BEEF-vdW gives Li replacing vanadium (7-fold site) in V5S4 (space group I4/m) (1 out of 15) (remark: doubtful: it includes the strain energy of another functional's geometry) a substitution energy E_sub of -0.21 eV. rVV10 predicts that MnS5F (space group P1) has an E_form of -0.55 eV/atom. GGA-PBEsol gives Rb2MnI6 (space group Fm-3m) an elastic stiffness coefficient c11 of 13.62 GPa, an elastic stiffness coefficient c12 of 13.47 GPa, an elastic stiffness coefficient c44 of 8.08 GPa and a largest on-site spin moment of 3.228 μ_B. HSE gives Fe2Al (space group I4_1/amd) a calculated band-gap energy of 0.00 eV. r²SCAN gives Mn replacing Cu in stannite Cu2CdSnSe4 (space group I-42m) (x_Mn = 10%) a cell parameter a of 5.879 Å, a c-axis length of 11.55 Å, a mean dopant-site bond length (CN = 4) of 2.535 Å and a volume change per atom of 1.617 %. GGA-PBEsol predicts that Fe2Co2Al7(010) (space group C2/m) (d_slab = 11.1 Å) has a D(E) averaged from about 0.2 eV below to about 0.2 eV above EF of 0.650 states/eV per atom, a spin polarization ratio near the Fermi energy of -6.77 % and a largest on-site spin moment of 1.173 μ_B. r²SCAN gives a neutral In vacancy (site 2 of 2) in In3GaN4 (space group P-4m2) (32-atom cell, from the pure elements) an energy of formation of 6.36 eV. vdW-DF2 gives MgMnF4(001) (space group C2/c) (d_slab = 5.5 Å) a magnetic moment per atom of 0.83 μ_B/atom. GGA-PBEsol gives neutral Pd on the Co site (next to 1 Pd and 6 Te) in Co2PdNiTe6 (space group R3) (calculated in a cell of 30 atoms) an average nearest-neighbor outward relaxation at the defect site of 0.115 Å and a largest host-atom relaxation distance of 0.174 Å. HSE predicts that a film, in (110) orientation, of MgTiCuIn (~11 Å thick) has a calculated band-gap energy of 0.00 eV. r2SCAN-L gives SrPtAs (space group P-6m2) a D(E) averaged from about 0.2 eV below to about 0.2 eV above EF of 0.502 states/eV per atom and a mean Fermi velocity ⟨vF⟩ of 5.743 10⁵ m/s. vdW-DF-C09 gives Cu replacing Cd (site 3 of 4) in ordered Mg0.125Cd0.5Zn0.375S (space group Cm) (x_Cu = 25%) (remark: doubtful: the cells may be in different spin or electronic states, so their differences needn't come from the stated change) a calculated maximum gap around the Fermi energy of 1.426 eV.